First-principles data

formula, case, method, remark, result
hexagonal cadmium selenide, Co in an interstitial position (Co_i), HSE, a lower state may be missing; a further charge may be stable; this method missed its lab check, highest stable charge 2 e; lowest stable charge 0.00 e
amorphous 5:1:6 indium-gallium-zinc oxide, "O atom (neighbours Zn at 1.95 Å (which has 4 O), Zn at 1.98 Å (4 O), Zn at 1.99 Å (3 O), Zn at 2.00 Å (4 O); 2.34 Å from the defect) at an O vacancy (charge 0; the missing O was bonded to 1 In and 3 Zn; nearest metals In at 1.5 Å, Zn at 1.8 Å, Zn at 1.9 Å, Zn at 2.6 Å and Zn at 3.0 Å), 1 eV broadening applied, energy calibrant: measured ZnO peak", r²SCAN with half a core hole, not checked against measurements; a learned potential made the glass, peak cross-section of the O K-edge absorption (1st of 2 peaks) 1.35 Mb; peak cross-section of the O K-edge absorption (2nd of 2 peaks) 0.59 Mb
amorphous 3:1:2 indium-gallium-zinc oxide, "Zn atom (bonded to 4 O at 1.89 to 2.11 Å), defect-free, melt-quenched sample 4", r²SCAN, such values missed their lab check; a learned potential made the glass, quadrupole coupling C_Q of ⁶⁷Zn 29.2 MHz; field-gradient asymmetry η 0.60
β-Si3N4(0001) with 6.0 OH and 6.0 NH per nm², "reaction O-[C3H9Si]* + Ru(EtCp)2 → O-Ru(EtCp)* + [C3H9Si]EtCp (Ru(EtCp)2 = bis(ethylcyclopentadienyl)ruthenium) at a full inhibitor layer of (dimethylamino)trimethylsilane (bound by SiMe3(NMe2) + H* → SiC3H9* + C2H7N; 2.0 per nm²), less one molecule per cell,, 1.50 nm² cell, gas at 10 Pa", transition-state theory on optB88-vdW//r²SCAN+rVV10, "not checked against measurements; from a constrained structure, not a true saddle; the slab has a lower form; with estimated vibrations", log10 of the rate constant of the reaction from the adsorbed state in s⁻¹ (250 °C) -42.5
reaction CH4* → CH3* + H* on Rh(111) precovered with 7.9 CH3 per nm², slab cell with a surface area of 1.01 nm², r²SCAN+rVV10//rev-vdW-DF2, "not checked against measurements; the layer rearranges into a higher form than its reference, and a lower one may exist; the search may have missed a lower arrangement of the layer; the slab's lower magnetic state isn't used", reaction energy (each species adsorbed separately) 1.16 eV
hfac ligand decomposition on Ru(0001) (hfac* → CF3C(O)CC(CF3)O* + H*), hfac: hexafluoroacetylacetonate, r²SCAN+rVV10//rev-vdW-DF2, the same calculation in rev-vdW-DF2 missed its lab check, activation barrier from the adsorbed reactant 0.96 eV
Mo on W's site beside an adatom of H in free-standing monolayer 2H-WS2, -, rev-vdW-DF2, such values missed their lab check, transition level above valence band (0/-1) 1.62 eV; transition level below conduction band (0/-1) 0.25 eV; transition level relative to the vacuum level (0/-1) -4.31 eV
amorphous InGaZnO4, "O atom (bonded to 1 In, 1 Ga and 2 Zn; 3.91 Å from the defect) at interstitial H (charge -1; as a hydroxyl; nearest metals Ga at 2.4 Å, Ga at 2.5 Å, Ga at 2.7 Å, In at 2.8 Å and Ga at 2.9 Å)", r²SCAN, "such values missed their lab check; a learned potential made the glass; it may ionize in a larger cell; metals trap two of the electrons, and in HSE06 such forms are almost never as stable as charge +1", quadrupole coupling C_Q of ¹⁷O -2.79 MHz; field-gradient asymmetry η 0.87